Within isotropic Eliashberg theory in r²SCAN, TaBS [P-3m1] is found to have a r2SCAN-based critical temperature within the isotropic Migdal–Eliashberg formalism of 0.0 K. GaAuCd₂Te₄ [I-42m, No. 121] (temperature: 300) was studied in Boltzmann equation in r²SCAN+rVV10, where its r²SCAN+rVV10 κl,avg at T = 300 K equals 0.59 W/m·K, its minimum principal component of κph(300 K) from the BTE at the r²SCAN level equals 0.56 W/m·K, its lattice thermal conductivity anisotropy ratio κ_max/κ_min at 300 K (BTE, r2SCAN) equals 1.10, its average relative linewidth ⟨Γ/ω⟩ at 300 K from the r2SCAN phonon Boltzmann equation equals 6.94 % and its fraction of the phonon thermal conductivity carried by interband tunneling at 300 K (r2SCAN BTE) equals 19.20 %. Mo₅Si₂As [I4/mcm, No. 140] was studied in DFT (r2SCAN), where its modulus of elasticity in shear equals 87 GPa and its Young's modulus of elasticity equals 232 GPa. a Mo₂ScB₄P(0001) slab [P-6m2, No. 187] was studied in DFT (r2SCAN), where its vacuum work function equals 5.54 eV. Within r²SCAN+rVV10, PbCa₂GeTe₄ [Cm, No. 8] is found to have a formation enthalpy of -1.07 eV per atom. Within DFT (r2SCAN), HfTa2Nb5 [P4/mmm] is found to have a ρph(300 K) along the best-conducting direction (r2SCAN) of 38.17 micro-ohm cm, a ratio of the largest to the smallest principal resistivity calculated with r2SCAN of 1.71, a phonon contribution to the resistivity at 77 K (Ziman formula, r2SCAN meta-GGA) of 8.65 micro-ohm cm, a temperature coefficient of the phonon-limited resistivity at 300 K in r2SCAN of 0.348 % per K, a Drude mean free time of electrons at 300 K from the r2SCAN functional of 2.3 fs and an unscreened plasma frequency ωp from the r²SCAN functional of 6.88 eV. SnAgCu₂P₇ [P-1, No. 2] was studied in hybrid DFT (HSE06), where its volume per atom equals 18.6 Å3/atom. Within DFT (r2SCAN), GaFe₅ [Cmmm, No. 65] is found to have a magnetization M of 2.19 Bohr magnetons per atom. Within DFT (r2SCAN), Ti2Co3Sn2 [R3m] is found to have a formation enthalpy of -0.35 eV per atom. Within hybrid DFT (HSE06), zinc diselenite [C2/c, No. 15] is found to have a calculated direct gap Eg^dir of 4.63 eV and a calculated band-gap energy (incl. SOC) of 4.52 eV. AuYO₂ [R-3m, No. 166] was studied in r²SCANh, where its calculated Eg equals 3.62 eV. CuPN2 [I-4m2] was studied in DFT (r2SCAN), where its modulus of elasticity in shear equals 69 GPa and its Young's modulus of elasticity equals 186 GPa. a tungsten monoboride(10-11) slab [P6₃/mmc, No. 194] was studied in DFT (r2SCAN), where its vacuum work function equals 4.89 eV. Within hybrid DFT (HSE06), InSmN₂ [R-3m, No. 166] (remark: 4f levels left out) is found to have a calculated Eg of 2.34 eV. Within G₀W₀@r²SCAN, ScSiS₃ [P-31m, No. 162] is found to have a hole Fermi-surface complexity factor from one-shot GW of 3.4, a minimum directional hole effective mass (G₀W₀) of 1.21 m_0, a mh* (G0W0, heaviest direction) of 2.95 m_0, an assured Nv*K* for holes from single-shot GW of 3.4 and an assured hole density-of-states effective mass (G0W0) of 4.51 m_0. Within phonons alone in r²SCAN, at 300 K, Ni₂TcNb₅B₆ [Amm2, No. 38] (spin-orbit: if heavy) is found to have a resistivity due to electron-phonon scattering at 300 K of 32.49 micro-ohm cm and an electron λ_mfp (300 K, r2SCAN, any SOC correction applied) of 5.9 nm. Nb₃Al₅O₁₂ [P-3c1, No. 165] was studied in r²SCAN+rVV10, where its B0 equals 201 GPa. Within r²SCAN+rVV10, Y₂LaSr₂Se₄I₂ [P3m1, No. 156] is found to have a lowest principal plasma energy of 0.17 eV, a second-highest principal plasma energy divided by the highest of 1, a solar-weighted absorptance of a planar surface of 56 %, a luminous transmittance in daylight (200 nm film) of 9 %, a plasmonic quality factor −ε1/ε2 at 555 nm of 0.00 and a R at 555 nm of 7 %. CuBa₂Te₄ [P-4m2, No. 115] (wavelength: 633, thickness: 10) was studied in r²SCAN, for the best-conducting or the mean polarisation, where its lowest plasmon energy (best-conducting or mean polarization) equals 2.21 eV. PtSe [P4₂/mmc, No. 131] was studied in hybrid DFT (HSE06), where its magnetization M equals 0.00 Bohr magnetons per atom. Sn2SbAs3 [P-3m1] was studied in r²SCAN+rVV10, where its volume per atom equals 23.7 Å3/atom. TaCu₂Gd₂LaSrO₁₀ [P-1, No. 2] was studied in HSE06, on the structure from r²SCAN+U, where its optical dielectric constant equals 4.62. NbAc₅Co₃O₁₃ [P2₁, No. 4] (temperature: 300) was studied in Boltzmann equation in PET-OMat, on a structure that the potential relaxed and DFT didn't, where its average lattice thermal conductivity at 300 K from the Boltzmann transport equation with a machine-learned potential equals 1.03 W/m·K, its κph at 300 K along the most thermally conductive direction, from the BTE using a machine learning potential (MLP) equals 1.11 W/m·K, its smallest principal value of the MLIP-based BTE lattice thermal conductivity tensor at 300 K equals 0.94 W/m·K, its κph anisotropy ratio (max/min, 300 K, MLFF + BTE) equals 1.19, its directionally averaged lattice thermal conductivity κL of the isotopically pure crystal at 300 K from the phonon BTE with an ML potential equals 1.03 W/m·K and its average phonon linewidth-to-frequency ratio at 300 K from the Boltzmann transport equation with a machine-learned interatomic potential equals 7.27 %. Within DFT (r2SCAN), In₃Se₄ [R-3m, No. 166] is found to have a line resistivity at 8 nm linewidth and 300 K (square cross-section, r2SCAN with any spin-orbit coupling correction) of 93.9 micro-ohm cm, an electron Drude lifetime τD at T = 300 K from r2SCAN, with spin–orbit correction if any of 4.5 fs, an electrical resistivity due to phonon scattering at 77 K in the Ziman approximation, using r2SCAN with any correction for spin-orbit interaction of 22.60 micro-ohm cm, a plasma energy ħω_p calculated with r2SCAN, including any SOC shift of 3.31 eV, a phonon-limited TCR at 300 K (r2SCAN, including any SOC correction) of 0.340 % per K and a ratio of the resistivity along the least conductive direction to that along the most conductive of 7.47. LiBa₃Nb₂O₁₁B₂F [Amm2, No. 38] was studied in DFT (PBEsol), where its calculated Eg equals 2.35 eV. Within DFT (r2SCAN), a ReTi₂C₃(10-10) slab [P6₃/mmc, No. 194] is found to have a vacuum work function of 4.39 eV. BiLa₄HO₃Te [Pmm2, No. 25] (temperature: 300) was studied in DFT (r2SCAN), where its lattice contribution to the thermal conductivity at 300 K, maximized over direction (Boltzmann equation, r2SCAN functional) equals 5.48 W/m·K, its isotopically pure average lattice thermal conductivity at 300 K (r2SCAN, BTE) equals 4.08 W/m·K, its four-phonon scattering rate of heat-carrying phonons normalized to their total rate at 300 K (Boltzmann equation, r2SCAN functional) equals 8.0 %, its phonon MFP at 50% of cumulative κL at 300 K from the Boltzmann transport equation with r2SCAN equals 19.5 nm, its κph,a (300 K, r2SCAN BTE) equals 5.48 W/m·K and its r2SCAN lattice thermal conductivity κL in the b direction at 300 K from the phonon Boltzmann equation equals 5.41 W/m·K. Zn₃Tl₂S₄ [Ibam, No. 72] was studied in r²SCAN+rVV10, where its pressure coefficient of the mean refractive index equals 25.10 10⁻³ per GPa, its stress-optical constant C_max equals 85.4 per TPa, its maximum acousto-optical figure of merit n⁶p²/(ρv³) for longitudinal sound waves equals 45.33 10⁻¹⁵ s³/kg and its maximum n⁷p²/(ρv) for Brillouin scattering equals 1041.5 10⁻⁹ m² s/kg. RhCoZnO₄ [P4₁22, No. 91] was studied in DFT (r2SCAN), where its calculated Eg equals 1.26 eV. Within DFT (r2SCAN), Ni₁₆Ti₆Si₇ [Fm-3m, No. 225] is found to have a net transport spin polarization along the majority-spin direction of 0.00 %, a smallest principal plasma frequency of 1.87 eV, a free-carrier plasma frequency along the direction where it is highest of 1.87 eV, a ρ × λ of 26.0 10⁻¹⁶ Ω m², a (ρλ)_min (best transport axis) of 26.0 10⁻¹⁶ Ω m² and a resistivity–mean free path product along the least favorable axis of 26.0 10⁻¹⁶ Ω m². Within PBEsol, with HSE06's band energies, SrZnOTe [P3m1] (carriers: holes) is found to have a percentage of hole resistivity due to acoustic phonon scattering (rounded to the nearest 5%) of 10 % and a HSE06 valence-band density-of-states mass of 0.48 m_0. Within perturbation theory (r²SCAN), Ta₂Au₃Ag₃Te₈ [R3m, No. 160] (temperature: 300, bands: hse06, carriers: holes, doping: 19) is found to have an electronic contribution to the dielectric constant as entered in AMSET of 8.0.